First-principles data

With SevenNet-0 (machine-learned potential), we obtain for As3BN4 [P-43m, No. 215] a stiffness matrix element C11 of 110.2 GPa, a stiffness matrix element C12 of 60.14 GPa and a stiffness matrix element C44 of -7.35 GPa.
With GGA-PBEsol, we obtain for SnPbSi2O8 [Cmmm, No. 65] an average electron effective mass of 0.21 mₑ.
With r2SCAN meta-GGA, we obtain for Al2In2NP2As [Pm] a ΔH_f of -0.5 eV per atom.
Calculations on VGa [Cmcm, No. 63] ((001) plane strained biaxially by +1.5%, remaining dimensions unchanged) with CHGNet 0.3.0 (machine-learned potential) yield a lowest zone-center optical phonon frequency (negative if imaginary) of 63.49 1/cm.
With r²SCAN+D3(BJ)+SOC, we obtain for InGa3AlN5 [R3m, No. 160] an atomic volume of 12 Å³/atom.
With HSE06+D3(BJ), we obtain for BiSb3Se4Te2 [Cm, No. 8] an atomic volume of 27 Å³/atom.
With PET-OMAD-S (machine-learned potential), we obtain for Mo3AlGa2Sb3 [Fmm2] a lowest zone-center optical phonon frequency (negative if imaginary) of 104.4 1/cm.
With r2SCAN meta-GGA, we obtain for Ba2LaTaO6 [C2/m, No. 12] a calculated minimum direct band gap of 4.218 eV.